Within r2SCAN+rVV10, the reaction O-H* + HfCp(NMe2)3 → O-Hf(C5H5)(NMe2)2* + HNMe2 (HfCp(NMe2)3 = (cyclopentadienyl)tris(dimethylamido)hafnium) at a full inhibitor layer of butyltrihydroxysilane (bound by Si(nBu)(OH)3 + H* → SiC4H11O2* + H2O; 2.8 per nm²) on non-crystalline SiO2 with 4.1 surface OH groups per square nanometer (supercell area of 1.45 nm²) (remark: not checked against measurements; one patch of a glass that a learned potential made; the separated products may be too high; the slab has a lower form) is found to have a reaction energy from the separated reactants to the separated products of -0.21 eV.